Calculated properties

[HSE06 hybrid DFT] rhombohedral CaAl₂O(BO₃)₂ (R32): theoretical band gap = 6.53 eV
[DD-r²SCANH] monoclinic K₄Ti₂(PO₄)F₉ (P2₁/c): excess of the least direct gap over the band gap by DD-r2SCANH = 0.00 eV
[r2SCAN meta-GGA] RhCuSn (P63/mmc): formation energy = -0.17 eV per atom
[r²SCAN+rVV10] SrBiO2Cl (Cmcm): holes' distance to the next band at their edge = 0.43 eV, electrons' least distance to the next band, among the states near their edge = 0.55 eV, holes' least distance to the next band, among the states near their edge = 0.34 eV
[r2SCAN meta-GGA] cubic La₂PdZn (Fm-3m): magnetic moment = 0.00 μB per atom
[r2SCAN meta-GGA] tetragonal GdB₂C₂ (P4/mbm): density = 6.44 g/cm³, energy above competing phases = -69 meV/atom, cohesive energy = 6.84 eV/atom, states at Fermi level = 0.18 per eV per atom
[r²SCAN+rVV10] HfAu2 (I4/mmm): largest atomic moment = 0.09 μB, magnetisation = 0.04 T, size of the spin polarisation at Fermi level = 26 %, lead of parallel spins over the best other order = 4 meV per magnetic atom
[r2SCAN meta-GGA] tetragonal MoO(PO₄) (P4/n): density = 4.18 g/cm³, energy above competing phases = 12 meV/atom, cohesive energy = 5.55 eV/atom; vs expt.: density = 4.06 g/cm³ (single crystal, directly measured density)
[r2SCAN meta-GGA] tetragonal NaGdO₂ (I4₁/amd): density = 6.22 g/cm³, energy above competing phases = -117 meV/atom, cohesive energy = 5.65 eV/atom
[r2SCAN meta-GGA] tetragonal HfGaSb (P4/nmm), (001) slab: work function = 4.32 eV
[r²SCAN+D4] triclinic B₄O₅S (P1): density = 2.03 g/cm³
[r²SCAN+rVV10] trigonal Rb₂O (P-3m1): theoretical band gap = 1.07 eV
[HSE06+D3] monoclinic TaOAt₂ (C2/m): volume = 27.0 Å³ per atom
[DFT (PBE)] shandite-type Ni₃Tl₂S₂: density = 8.60 g/cm³, energy above competing phases = 7 meV/atom, cohesive energy = 3.76 eV/atom, states at Fermi level = 0.71 per eV per atom
[r2SCAN meta-GGA] YLF (LiYF₄): density = 4.00 g/cm³, energy above competing phases = -10 meV/atom, cohesive energy = 5.59 eV/atom; vs expt.: density = 3.99 g/cm³ (scheelite)
[r2SCAN meta-GGA] Ru: the Ru(0001) surface with 1 F and 2 H added, structure 68a5b2: energy from the start = -3.56 eV